C2H6 adsorbed on hydroxylated m-HfO2(001), 7.6 bridging OH nm⁻², not dissociated, surface concentration 0.95E14 cm-2
functional: r2SCAN+rVV10
Bader charge on the adsorbate (net, positive for electron loss): 0.00 e
change in vacuum level on adsorption: -0.13 eV

hydroxylated hexagonal La2O3(0001), with 10.0 OH per nm², C atom (in CH3AlCl; bonded to 3 H and Al) of the adsorbed product of the step O-H* + AlMe2Cl → O-AlMeCl* + CH4, coverage 0.83 per nm²
functional: r2SCAN ΔSCF on r2SCAN+rVV10 geometries
remark: not checked against measurements; one of several forms of this termination; the surface is metastable, as it has a lower form; the product may have lower forms
ΔEi of the C 1s level w.r.t. C bonded to 3 H and Al in gaseous AlMe2Cl: -1.36 eV

gas-phase ion-pair formation e⁻ + Pt(CO)3(SMe2) → Pt(CO)2(SMe2)⁻ + CO⁺ + e⁻
functional: B2GP-PLYP-D3(BJ)//ωB97X-D3(BJ)
remark: not checked against measurements
reaction threshold energy from thermochemistry at 0 K: 14.32 eV

a shorted capacitor of polar (Pca21) Hf0.5Zr0.5O2 (001) between RuAl(110) electrodes, 8 cation planes thick, ordered alloy, CsCl-type RuAl strained to fit the film, abrupt single-domain model, polarization counted from cubic fluorite, with 1/2 O removed for each outermost cation at its top interface, at the bottom electrode
functional: spin-polarized r2SCAN+rVV10 on geometries relaxed without spin
remark: the same calculation in r2SCAN+rVV10 missed its lab check; includes any change in the interface's bonding
Φn(P away from electrode) − Φn(P toward electrode): -0.12 eV

individual Sb adatom at the Rh(111) B-step with triangular microfacets
functional: r2SCAN+rVV10
remark: the slab's magnetism may be an artefact
energy at the lower step edge relative to the terrace: -0.739 eV

low quartz (silica), B interstitial defect, M_tot = 1 μ_B at q = +2, M_tot = 0 μ_B at q = +1, metastable state at q = +1
functional: r2SCAN meta-GGA
remark: one charge is never the lowest (negative U); one vibration describes it poorly; such barriers missed their lab check, and real ones can be far lower
classical barrier to electron trapping by the defect in charge state +2, from configuration-coordinate curves: 1.08 eV
electron capture barrier from Marcus theory (initial charge state +2): 0.12 eV
classical h⁺ capture barrier (CCD curve crossing, q_initial = +1): 0.01 eV
hole capture barrier from Marcus theory (initial charge state +1): 0.00 eV

amorphous Ga-Zn-O with Ga:Zn = 1:1, O atom (bonded to 2 Ga and 1 Zn; 3.93 Å from the defect) at an O vacancy (charge 0; the missing O was bonded to 1 Ga and 3 Zn; nearest metals Zn at 1.6 Å, Zn at 1.6 Å, Zn at 1.9 Å, Ga at 2.2 Å and Ga at 3.2 Å)
functional: LAK on r2SCAN geometries
remark: such values missed their lab check; a learned potential made the glass; the sign means little, as η is near 1
¹⁷O quadrupolar coupling constant C_Q: -4.07 MHz

ruthenium (space group P63/mmc), Cu_Ru + B_i defect complex, supercell of 96 sites, pair distance 4.49 Å, 1 shared host neighbour, B with 6 neighbouring Ru
functional: r2SCAN meta-GGA
excess relaxation volume of the pair over the two separated defects combined: -0.2 Å3
largest shift in position of any host atom: 0.15 Å
QTAIM atomic charge q(Cu): 0.06 e
minimum Cu-Ru distance: 2.56 Å
distance of the copper atom from its nominal lattice position: 0.06 Å
QTAIM atomic charge q(B): -0.03 e

amorphous In-Zn-O with In:Zn = 1:3, O atom (bonded to 2 In and 2 Zn; 2.59 Å from the defect) at an O vacancy with one H 2.2 Å away (charge -1; as H on metal; the missing O was bonded to 1 In and 3 Zn; the metals nearest to the vacant site are Zn at 1.6 Å, In at 1.9 Å, Zn at 2.1 Å, Zn at 2.2 Å and Zn at 3.2 Å)
functional: LAK on r2SCAN geometries
remark: such values missed their lab check; a learned potential made the glass; the structure isn't a minimum in HSE06; it may ionize in a larger cell; metals trap two of the electrons, and in HSE06 such forms are almost never as stable as charge +1
¹⁷O quadrupolar coupling constant C_Q: -2.43 MHz

titanium monosilicide (space group Pnma), free-standing wire, 1.36 nm across and running along [010],, wire stoichiometry Ti18Si18, 36 atoms in the 1D unit cell
functional: PBEsol on rescaled r2SCAN geometries
remark: functionals differ widely on its moments
largest atomic moment, m_max: 0.48 μB
lowest site magnetic moment (largest moment taken as positive): -0.02 μB
net total of the atom-resolved magnetic moments (36-atom cell): 1.15 μB

o-Hf0.5Zr0.5O2(100) on a-SiO2, Zr atom (bonded to 1 H at 2.00 Å and 6 O at 2.05 to 2.21 Å; bonded to the added H; 1.6 Å into the orthorhombic Hf0.5Zr0.5O2 from the interface) at an O vacancy with added H (charge +1; 0.8 Å into the orthorhombic Hf0.5Zr0.5O2 from the interface) in a stack
functional: r2SCAN ΔSCF on HSE06 geometries
remark: atoms' shifts narrowly missed their lab check; one small model of the interface; the alloy is an ordered stand-in
Zr 3d core-level binding energy shift, referenced to the mean line inside orthorhombic Hf0.5Zr0.5O2 without the defect: 0.21 eV

amorphous In-Zn-O with In:Zn = 1:1, Zn atom (bonded to 4 O; 3.41 Å from the defect) at interstitial H (charge -1; as H on metal; nearest metals In at 1.8 Å, In at 1.9 Å, Zn at 2.9 Å, Zn at 3.0 Å and Zn at 3.2 Å)
functional: HSE06 on r2SCAN geometries
remark: such values missed their lab check; a learned potential made the glass; usually not the lowest form at this charge
⁶⁷Zn quadrupole coupling constant (C_Q): 23.8 MHz